compound & functional & binding of CH3CN [kJ/mol] & density [g/cm³] & largest sphere that passes [Å] \\
\hline
Hf-OFF zeolite with 2 Ge atoms & PBE-D3 & 96.4 & 1.84 & 6.0 \\